First-principles data

r²SCAN+rVV10 gives hexagonal NbTlSe$_{2}$ (No. 187) a ΔH$_{f}$ of -0.9 eV/atom.